DFT results

crystal, space group, case, theory, remark, result
(0001) surface of β-Si3N4 covered by 6.0 NH2 and 6.0 NH per nm², -, "reaction N-H* + Hf(OtBu)4 → N-Hf(OtBu)3* + tBuOH (first ligand exchange), in-plane supercell area 1.50 nm²", transition-state theory on rev-vdW-DF2//r2SCAN+rVV10, r2SCAN+rVV10 missed its lab check on barriers, log10 of the rate coefficient in s⁻¹ for crossing the barrier out of the adsorbed state at 100 °C 1.0; log10 of the rate coefficient in s⁻¹ for crossing the barrier out of the adsorbed state at 200 °C 3.4; log10 of the rate coefficient in s⁻¹ for crossing the barrier out of the adsorbed state at 300 °C 5.1; log10 of the rate coefficient in s⁻¹ for crossing the barrier out of the adsorbed state at 400 °C 6.2
gas-phase dissociative ionization e⁻ + iPr-fmd → (CH3)2CHNCHN⁺ (rearranged) + iPr + 2 e⁻, -, "parent molecule: the neutral radical of the N,N'-diisopropylformamidinato ligand", PBE0-D3(BJ)//ωB97X-D3(BJ), not checked against measurements, minimum energy thermochemically required for the reaction at 0 K 9.50 eV
amorphous In-Ga-Zn-O (In:Ga:Zn = 10:1:1), -, "O atom (neighbours In at 2.10 Å (which has 5 O), In at 2.18 Å (5 O), In at 2.18 Å (5 O), In at 2.52 Å (6 O)), sample 3, generated by quenching, no defect introduced, smeared by 1 eV, energy axis anchored to the peak position measured for ZnO", r2SCAN with a full core hole, not checked against measurements; a learned potential made the glass, "O K-edge XANES peak height (absolute cross section, peak 1 of 4) 1.15 Mb; O K-edge absorption cross section at the 2nd of 4 peaks 0.80 Mb; O K-edge XANES peak cross-section (peak 3 of 4) 0.78 Mb; σ_abs at the 4th of 4 O K-edge maxima 0.42 Mb"
the reaction Ru(C2H5)Cp(CO)2* → RuCp(CO)2* + C2H5* on Ru(0001) precovered with 7.5 NH per nm², -, 1.59 nm² cell, harmonic transition-state theory on RPBE//rev-vdW-DF2, "may be too fast, as any rise to the separated fragments isn't counted", decadic logarithm of the reactive sticking coefficient at 300 °C in the absence of blocking by the layer -25.7
decomposition of surface-bound SiF3CH3 to CH3* and SiF3* on Ru/Si-terminated CsCl-type RuSi (110), -, -, RPBE//rev-vdW-DF2, not checked against measurements, ΔrE for separately adsorbed species 0.30 eV
the gas-phase reaction MoOF4 + cyclo[OSiH2OSiH2OSiH2OSiH2] → MoO(OSiH2OSiH2OSiH2OSiH2F)F3, -, second reactant: a molecular model of a siloxane ring of four Si; surface modeled: silica, r2SCAN-D4//ωB97X-D3(BJ) (ωB97X-V for some structures), not checked against measurements, ΔH‡(298 K) relative to separated reactants on the singlet surface 20.2 kJ mol⁻¹
bare W(110), -, "reaction [C3H7O]* + Hf(NMe2)4 → NMe2* + [C3H7O]Hf(NMe2)3 (Hf(NMe2)4 = tetrakis(dimethylamido)hafnium) at a full inhibitor layer of isopropanol (bound by iPrOH → C3H7O* + ½ H2; 4.0 per nm²), 1.48 nm² cell, gas at 10 Pa", transition-state theory on r2SCAN+rVV10, "not checked against measurements; a structure isn't fully relaxed; from a constrained structure, not a true saddle; includes a rearrangement of the surface; the final products' energy is unknown; the top may be a constrained point on the way into the layer; with estimated vibrations", "log10 of net reaction events per site per second at 150 °C, disregarding competing reactions -27.4; log10 of net reaction events per site per second at 250 °C, disregarding competing reactions -23.4; log10 of net reaction events per site per second at 350 °C, disregarding competing reactions -20.7"
a-InGaZnO4, -, "Ga atom (bonded to 4 O and 1 H; to 4 O without the defect; 1.75 Å from the defect) at an O vacancy holding two H (charge 0; as two H on metals; the missing O was bonded to 2 Ga and 1 Zn; nearest metals Ga at 1.9 Å, Zn at 2.1 Å, Ga at 2.5 Å, Ga at 3.1 Å and Zn at 3.4 Å)", DFT (r2SCAN), "such values missed their lab check; a learned potential made the glass; the sign means little, as η is near 1", ⁷¹Ga quadrupole coupling C_Q (eQV_zz/h) 17.6 MHz; EFG asymmetry parameter η 0.97
"Cu_Si in PtSi(011) (Si termination, depth 3.1 Å)", -, b < a < c setting, BEEF-vdW on rescaled rev-vdW-DF2 geometries, the same calculation in rev-vdW-DF2 missed its lab check on pure metals, "ΔE_sub (Cu from Cu(s), Si to Si(s)) 0.57 eV; segregation energy E_seg with respect to the same type of site at a depth of 5.1 Å (negative if this site is favoured) 0.13 eV"
the gas-phase reaction Al(CH3)3 + HOSiH2OSiH2OH → Al(OSiH2OSiH2OH)(CH3)2 + CH4, -, path: proton relay through the neighboring OH; second reactant: a molecular model of a pair of neighbouring silanols; surface modeled: silica, transition-state theory with Eckart tunneling on ωB97M-V//ωB97X-D3(BJ), "not checked against measurements; the direct proton transfer may be lower; overstated, as the saddle lies below the reactants", common logarithm of the limiting high-pressure reaction probability per collision at 100 °C -2.6; common logarithm of the limiting high-pressure reaction probability per collision at 200 °C -3.4; common logarithm of the limiting high-pressure reaction probability per collision at 300 °C -3.9; common logarithm of the limiting high-pressure reaction probability per collision at 400 °C -4.2
Si, Fd-3m, "ordered alloy with Zn on 1 of 16 Si sites, neutral Si15Zn cell of symmetry F-43m, in tension along [111], other stresses relaxed", DFT (r2SCAN), -, volume change at 1% tensile strain 0.5 %; volume change at 2.5% tensile strain 1.1 %; volume change at 5% tensile strain 2.2 %; volume change at 7.5% tensile strain 3.6 %; volume change at 10% tensile strain 5.3 %; volume change at 12.5% tensile strain 7.2 %
near-interface Ga dangling bond with three N back-bonds at Si3N4 on both polar faces of GaN, -, "0.6 Å into the GaN from interface 1, the Ga face, (0001), of GaN against Si3N4, total charge 0, reaction: Ga-H + H′2 → Ga-H′ + HH′", r2SCAN + transition-state theory with a kT/h prefactor, one path at one site in one model; not checked against measurements, "common logarithm of the forward rate coefficient in s⁻¹, with zero-point correction, at 125 °C -1.1; common logarithm of the forward rate coefficient in s⁻¹, with zero-point correction, at 400 °C 4.9; log10(k_rev/s⁻¹) with zero-point energy correction at 125 °C -1.1; log10(k_rev/s⁻¹) with zero-point energy correction at 400 °C 4.9"
Ag, Fm-3m, "H migration by the interstitial mechanism, no tunneling, under 1 bar of H2, as if the solution stayed dilute and no compound formed", PBEsol + harmonic transition-state theory on rescaled r2SCAN geometries and vibrations, the same calculation in r2SCAN missed its lab check on activation energies, log10 permeability in atoms/(m·s) at 100 °C 10.6; log10 permeability in atoms/(m·s) at 400 °C 14.5; log10 permeability in atoms/(m·s) at 800 °C 16.4
4H-SiC, P63mc, "interstitial W, net spin 1 μB at charge +1 and 0 μB at charge 0", DFT (r2SCAN), "such barriers missed their lab check, and real ones can be far lower", "classical electron-capture energy barrier from the crossing of the configuration-coordinate curves, initial charge +1 0.40 eV; nonradiative electron capture barrier in the Marcus approximation, charge state +1 before capture 0.25 eV; hole capture barrier from Marcus theory (initial charge state 0) 0.85 eV"
H at a subsurface interstitial site of Ir(100), -, "1.7 H atoms/nm², lowest-energy site 2.15–4.3 Å below the surface", RPBE on rescaled rev-vdW-DF2 geometries, "the same calculation in rev-vdW-DF2 missed its lab check on pure metals; the real surface reconstructs, unlike this one", dissociative absorption energy of gaseous H2 per H atom (negative for exothermic uptake) 1.03 eV
"the aqueous conversion of [Bi(H2O2)(OH)(H2O)4]²⁺ (distorted pentagonal pyramidal, singlet, ligand bound by 1 OH, protonated at O and coordinated O) to [Bi(HO2)(H2O)5]²⁺ (pentagonal pyramidal, singlet, ligand bound by 1 O, protonated at O)", -, "balanced by liquid water; ligand, in any protonation state: peroxide", ωB97M-V/SMD//B3LYP-D4 with no outer waters, not checked against measurements, standard ΔG at 25 °C 1.2 kJ mol⁻¹